First-principles data

rev-vdW-DF2 gives the band of the O-H stretch of weakly hydrogen-bonded OH bonded to Si (the higher in wavenumber of 2 such; 2 modes per cell) at the reacting site before the step O-H* + SiMe3(NEt2) → O-SiMe2(NEt2)* + CH4 on α-cristobalite SiO2(101) with 4.9 single silanols per nm² (1.6 nm² cell) an average length of the stretching bonds of 0.976 Å. r²SCAN+rVV10 gives the band of the N-H stretch of hydrogen-bonded NH bonded to two B and Si (one mode per cell) at the reacting site after the step N-H* + B2H6 → N-B2H5* + H2 on β-Si3N4(0001) with 6.0 NH2/nm² and 6.0 NH/nm² (cell area 1.5 nm²) (remark: the product may have lower forms) an average length of the stretching bonds of 1.033 Å, a Cartesian force constant of the bonded pair projected onto the bond axis of 32.6 eV/Å² and a H-bond length d(H···N) of 1.84 Å.